Simulation summary

Crystal	Symmetry	Functional	Result
palladium indium antimonide Pd3InSb8	R-3, No. 148	r2SCAN+rVV10	formation energy per atom -0.24 eV/atom
Aurivillius-phase SrBi2Ta2O9	Cmc21	r²SCAN	Bi quadrupolar coupling constant C_Q (absolute value) 489 MHz; maximum bismuth nuclear quadrupole resonance (NQR) frequency 80.2 MHz; principal EFG component V_zz at the Ta site -9.95 ×10²¹ V/m²; (V_xx − V_yy)/V_zz at the Ta site 0.70; Ta quadrupolar coupling constant C_Q (absolute value) 763 MHz; maximum tantalum nuclear quadrupole resonance (NQR) frequency 155 MHz